Calculated properties

crystal  space group  case  method  remark  result
Y3Ag2Ga  C2/m  -  r²SCAN  -  cell volume per atom 23.6 Å3/atom
V4W3Mn  P4/mmm  (110) surface, 6.4 Å film  LDA  doubtful: it includes the strain energy of another functional's geometry  surface energy per unit area 3.62 J/m²